Simulation summary

## SiH4 adsorbed on AlN(0001), with OH on three in four of the top Al atoms and H2O on the rest, coverage 1.00 per nm², intact
r2SCAN+rVV10 results
remark: the slab has an unscreened polarization field; the surface is metastable, as it has a lower form
shortest nonbonded Si···O distance between adsorbate Si and surface O: 3.15 Å
largest Si-H bond length change upon adsorption: 0.003 Å

## a-Si2N2O with NH2, OH and NH surface densities of 1.7, 3.4 and 3.4 nm⁻², inhibitor layer of (dimethylamino)trimethylsilane (bound by SiMe3(NMe2) + H* → SiC3H9* + C2H7N), 1.18 nm² surface unit cell, packing density 0.8 molecules/nm²
r2SCAN+rVV10 results
remark: one patch of a glass that a learned potential made; the slab has a lower form
mean d(Si-O) of the bonds to the surface: 1.65 Å
average Bader partial charge of the largest surface-bound fragment of a molecule: 0.87 e
Δμ_z of the cell relative to the uninhibited surface, with z along the outward normal and positive meaning positive end outward: 0.19 e Å